{"formula": "amorphous phase of InGaZnO₄ (270 K/ps quench)", "case": "O atom (bonded to 3 In and 1 Zn; 3.94 Å from the defect) at interstitial H (charge -1; as H on metal; nearest metals Ga at 1.6 Å, Zn at 2.3 Å, Zn at 2.5 Å, In at 3.1 Å and Ga at 3.1 Å)", "xc": "r²SCAN", "remark": "not checked against measurements; a learned potential made the glass; usually not the lowest form at this charge; without the cell's charged background, about 0.2 eV higher per unit of positive charge; with the core hole its sign may differ", "initial-state O 1s binding-energy shift (relative to its element's mean in the defect-free film) [eV]": -0.07, "initial-state O 1s binding-energy shift (relative to the same atom without the defect) [eV]": -0.25}